formula & space group & method & result \\
\hline
CoRhCu2Al8 & P422 & PBEsol & volumetric mass density 4.834 g/cm3; ⟨d$_{NN}$⟩ 2.475 Å; unit-cell edge length a 5.927 Å; cell length c 4.936 Å; average bond length from Rh to its 10 closest atoms 2.558 Å; average bond length from Co to its 10 closest atoms 2.476 Å \\
monoclinic In$_{4}$AlGaAs$_{2}$Sb$_{4}$ & Cm & PBEsol & volumetric mass density 5.436 g/cm3; ⟨d$_{NN}$⟩ 2.613 Å; unit-cell edge length a 7.633 Å; unit-cell parameter b 13.28 Å; cell length c 7.636 Å; conventional unit cell angle β 109.7 deg \\
cubic ordered AlAs$_{0.75}$P$_{0.25}$ & P$\bar{4}$3m & PBEsol & volumetric mass density 3.393 g/cm3; ⟨d$_{NN}$⟩ 2.414 Å; unit-cell edge length a 5.625 Å; average bond length from As to its 4 closest atoms 2.451 Å; average bond length from P to its 4 closest atoms 2.392 Å \\
rhombohedral ordered LiTa$_{0.5}$Nb$_{0.5}$O$_{3}$ & R3 & PBEsol & volumetric mass density 6.062 g/cm3; ⟨d$_{NN}$⟩ 1.932 Å; average bond length from Nb to its 6 closest atoms 1.991 Å; average bond length from Ta to its 6 closest atoms 1.994 Å \\